Computed values

r2SCAN molecular dynamics gives the recoil ejection of OH from the surface of hydroxylated anatase TiO2(001), with 4.7 terminal OH per nm² (OH with 1 O-Ti bond to the surface given a translational kick straight out along the normal, its O starting 0.75 Å under the highest atom, in a 1.28 nm² cell at 0 K) (remark: not checked against measurements) an outward translational energy of desorbed OH (estimated, 5.724 eV recoil) of 0.13 eV and an outward translational energy of desorbed OH (estimated, 7.563 eV recoil) of 2.14 eV.